1. Y4Sn2N [I4/mmm]: PET-OMAD-S (machine-learned potential) single-crystal elastic constant C44 31.72 GPa, Poisson's ratio (Voigt–Reuss–Hill average) 0.260, longitudinal sound speed in the polycrystalline material 4.797 km/s, transverse wave speed cT in a polycrystalline solid 2.731 km/s, elastic Debye temperature θD 312.2 K